1. O_i near the SiO2/Si3N4 interface, site in a-SiO2 at 1.9 Å from interface no. 1, coordinated by 2 Si in the +2 state and by 2 Si in the -2 state: HSE06 (remark: one site in one model; includes a wider rearrangement of the stack; the defect moves or rebonds away from this site; this method missed its lab check) 0/-2 trap level above the valence band edge of amorphous Si3N4 2.34 eV, conduction band minimum of amorphous Si3N4 minus the (0/-2) charge transition level 2.11 eV, 0/-2 trap level above the valence band edge of amorphous SiO2 4.75 eV, conduction band minimum of amorphous SiO2 minus the (0/-2) charge transition level 2.73 eV